{"formula": "C-type (bixbyite) In2O3(111) without adsorbates", "case": "surface In atom (bonded to 5 O, and to S of the adsorbate; 1.2 Å below the adsorbate-free surface's top heavy atom) beside intact adsorbed EtSH, surface coverage 0.56 nm⁻²", "xc": "PBEsol ΔSCF on r2SCAN+rVV10 geometries", "remark": "its lab check passed, but had no case like this; at best metastable, as a reacted form is lower", "XPS chemical shift of In 3d5/2 from the substrate component [eV]": 0.22}